Compound  Symmetry  Theory  Result
orthorhombic V4Mn3Os  Pmmm, no. 47  r2SCAN  largest local moment 2.88 μ_B; J_s 0.07 T; Fermi-level spin polarization magnitude 28 %
hexagonal LiSrPO4 (lithium strontium phosphate)  P6_1, no. 169  a learned potential, quasi-harmonic to first order, on a structure that the potential relaxed and DFT didn't  average linear thermal expansion coefficient at 300 K (machine-learning potential) 11.9 ppm/K; average linear CTE (300–1000 K, MLIP) 13.8 ppm/K; mean Grüneisen constant at 300 K using a machine-learned force field 1.20; MLIP-predicted isochoric thermal pressure coefficient at 300 K 2.67 MPa/K; linear thermal expansion coefficient along the a axis at 300 K from a machine-learning potential 12.2 ppm/K; linear thermal expansivity parallel to b at T = 300 K (machine-learned force field) 12.2 ppm/K